We ran PBE on the (110) surface of MoB4 (space group Immm) (5.1 Å film) and found that its mean density of states in a window of roughly ±0.2 eV centred on EF is 0.402 states/eV per atom. When a NiPtCo(11-20) slab (space group P3m1) (6.6 Å thick film) is calculated with PBEsol, the mean density of states in a window of roughly ±0.2 eV centred on EF is 1.216 states/eV per atom, the spin polarization ratio near the Fermi energy is -60.36 % and the maximum spin magnetic moment on a single atom is 1.974 Bohr magnetons. When a Ca5Sr(100) slab (space group C2/m) (13.0 Å thick film) is calculated with PBE, the mean density of states in a window of roughly ±0.2 eV centred on EF is 1.488 states/eV per atom. We ran PBE on ordered In0.5Ga0.5P0.5Sb0.5 (space group R3m) and found that its mean density of states in a window of roughly ±0.2 eV centred on EF is 0.160 states/eV per atom and its mean magnitude of the group velocity on the Fermi surface is 3.631 10⁵ m/s. When the (100) surface of Nb2CN (space group Imm2) (6.0 Å film) is calculated with r2SCAN, the mean density of states in a window of roughly ±0.2 eV centred on EF is 0.586 states/eV per atom. We ran PBE+D3(BJ) on an ultrathin sheet of ordered W0.25Mo0.75Se0.5Te1.5 (space group Pm) (2 ML) and found that its mean density of states in a window of roughly ±0.2 eV centred on EF is 0.293 states/eV per atom. We ran PBE+D3(BJ) on an ultrathin sheet of 1T-tantalum(IV) sulfide (4 ML) and found that its mean density of states in a window of roughly ±0.2 eV centred on EF is 0.487 states/eV per atom. We ran r2SCAN on the (110) surface of PtNiAl2 (space group Pmmm) (4.2 Å film) (remark: doubtful) and found that its mean density of states in a window of roughly ±0.2 eV centred on EF is 0.557 states/eV per atom. We ran PBE on a Ni2YSi2(100) slab (space group I4/mmm) (7.8 Å thick film) and found that its mean density of states in a window of roughly ±0.2 eV centred on EF is 0.644 states/eV per atom. We ran PBE on the (100) surface of D023-ZrGa3 (space group I4/mmm) (6.0 Å film) and found that its mean density of states in a window of roughly ±0.2 eV centred on EF is 0.522 states/eV per atom. We ran PW91 on a Cd2Au3(001) slab (space group C2/m) (14.2 Å thick film) (remark: doubtful: the k-mesh, or the interpolation on it, may be too coarse) and found that its mean density of states in a window of roughly ±0.2 eV centred on EF is 0.265 states/eV per atom. We ran PBE on a PdPtSi(110) slab (space group F-43m) (10.1 Å thick film) and found that its mean density of states in a window of roughly ±0.2 eV centred on EF is 0.396 states/eV per atom. We ran PW91 on PdCo4 (space group Immm) and found that its mean density of states in a window of roughly ±0.2 eV centred on EF is 1.091 states/eV per atom, its spin polarization ratio near the Fermi energy is -74.13 % and its maximum spin magnetic moment on a single atom is 1.796 Bohr magnetons. When an ordered Si1.5Ge0.5C(100) slab (space group I-4m2) (9.8 Å thick film) is calculated with PBE (remark: doubtful: the k-mesh, or the interpolation on it, may be too coarse), the mean density of states in a window of roughly ±0.2 eV centred on EF is 0.116 states/eV per atom. When a Heusler FeCo2Si(110) slab (7.9 Å thick film) is calculated with PBE (remark: doubtful), the mean density of states in a window of roughly ±0.2 eV centred on EF is 0.593 states/eV per atom. When a Nb6AsP5(010) slab (space group Imm2) (5.0 Å thick film) is calculated with PBEsol, the mean density of states in a window of roughly ±0.2 eV centred on EF is 0.870 states/eV per atom. When rock-salt TiN (space group Fm-3m) is calculated with PW91, the mean density of states in a window of roughly ±0.2 eV centred on EF is 0.409 states/eV per atom and the mean magnitude of the group velocity on the Fermi surface is 7.215 10⁵ m/s. When a B1 indium(III) nitride(001) slab (14.1 Å thick film) is calculated with PBE, the mean density of states in a window of roughly ±0.2 eV centred on EF is 0.073 states/eV per atom. When Si2CGe (space group Cm) is calculated with PBEsol, the mean density of states in a window of roughly ±0.2 eV centred on EF is 0.127 states/eV per atom. We ran LDA on a (110) film of WGeSi (about 9 Å thick, with Ta for the outermost Ge) (remark: doubtful: the k-mesh, or the interpolation on it, may be too coarse) and found that its mean density of states in a window of roughly ±0.2 eV centred on EF is 0.618 states/eV per atom. When the (10-10) surface of Be2Cr (space group P63/mmc) (10.9 Å film) is calculated with PBE (remark: doubtful), the mean density of states in a window of roughly ±0.2 eV centred on EF is 0.468 states/eV per atom. When a (001) film of TaSi2 (about 8 Å thick, with Al for the outermost Si) is calculated with PBE+SOC, the mean density of states in a window of roughly ±0.2 eV centred on EF is 0.279 states/eV per atom. When BiGaZnNi (space group P3m1) is calculated with LDA, the mean density of states in a window of roughly ±0.2 eV centred on EF is 0.367 states/eV per atom and the mean magnitude of the group velocity on the Fermi surface is 8.227 10⁵ m/s. When an Au3In2Sb5(11-20) slab (space group R3m) (6.7 Å thick film) is calculated with r2SCAN (remark: doubtful), the mean density of states in a window of roughly ±0.2 eV centred on EF is 0.245 states/eV per atom.